DFT results

With DFT-r2SCAN, we obtain for IrZnF6 (R-3) a volume of 12 Å³ per atom. With r²SCAN+rVV10, we obtain for ThHgTe4 (P4/nbm) (face: (0 0 1)) an A({001})/A_total from the Wulff construction of 31 %. With DFT-HSE06, we obtain for PbCdI4 (C2/m) a computed minimum direct energy gap of 3.28 eV. With r²SCAN+rVV10, we obtain for K2H7F9(101) surface (P1) a surface formation energy of 0.2 J m⁻². Calculations on Li2Ca4O5 (P-3m1) with DFT-r2SCAN yield a ρ_calc of 3.13 g/cm³, an energy relative to competing phases of 9 meV per atom and a cohesive energy per atom of 5.21 eV atom⁻¹. With DFT-PBE, we obtain for HfBaSe3 (P63/mmc) a ρ_calc of 6.36 g/cm³, a cohesive energy per atom of 4.85 eV atom⁻¹ and a DOS(EF) of 0.04 per eV per atom. Calculations on Pt2Mg(101) surface (I4/mcm) with DFT-PBE yield a surface formation energy of 0.0 J m⁻². Calculations on Ga3NiCo2 (R3m) with DFT-r2SCAN (remark: the magnetic order is undecided) yield a max. atomic moment of 2.15 μB, a saturation magnetisation μ_0M_s of 0.00 T, a spin polarization ratio at the Fermi energy (absolute value) of 0.0 % and a FM stabilisation energy against the most favourable competing order of -1 meV per magnetic atom. With r²SCAN+rVV10, we obtain for LuLa2O4I (P4/mmm) a ΔHf of -3.4 eV atom⁻¹. With DFT-r2SCAN, we obtain for CaMg2Al6O12 (P-6) a ΔHf of -3.2 eV atom⁻¹. Calculations on Mg4Ca3Si4(100) surface (Immm) with RPBE (remark: on the Ca side of (100), nearest to Ca and Si) yield a dissociative adsorption barrier of gas-phase H2 (RPBE) of 0.34 eV and a RPBE transition-state energy for H2 dissociation of 0.34 eV. Calculations on NiRh2Te6 (P-31m) with DFT-r2SCAN yield a ρ_calc of 7.79 g/cm³, an energy relative to competing phases of 14 meV per atom, a cohesive energy per atom of 3.61 eV atom⁻¹ and a DOS(EF) of 0.42 per eV per atom. With DFT-r2SCAN, we obtain for 1T-Sc2CCl2 a net spin moment of 0.0 μ_B/atom. Calculations on the (001) surface of ThOS (P4/nmm) with r²SCAN+D4 yield a valence band maximum below the vacuum level of 6.7 eV. With PBE against the same mixture, we obtain for CuLaC (P42/mmc) (compare: mixture) a ΔE_PBE vs. competing-phase mixture of 152 meV per atom. With VASP (PBEsol with hybrid band edges), we obtain for the 4H polytype of SiC containing 10^19.3 Al atoms/cm³ and 10^20 Sn atoms/cm³ as dopants after growth at 2175 °C in a 10^−1 bar hydrogen ambient with anion share 1 (remark: hydrogen from H2 or its compound with the anion, whichever gives it the lower chemical potential) a log₁₀ of the valence-band hole concentration in cm⁻³ of 16.97, an acceptor energy level of 0.354 eV and a chemical potential excess over saturation of 1.11 eV.